Simulation summary

1. Hf3WSi8 in Amm2, #38: PBEsol density of states N(E) averaged over approximately E_F ± 0.4 eV 0.406 states/eV per atom
2. Sc2TiFeO6 in Amm2: PBE (remark: doubtful) m_h* (harmonic average over directions) 3.871 mₑ
3. TiSi2C2Sn in P3m1, #156, at 8 GPa: rSCAN (remark: doubtful) DOS spin polarization near E_F 56.44 %
4. PbSi2C3 in P3m1, #156: GW (G0W0@PBE) computed minimum vertical band gap 2.055 eV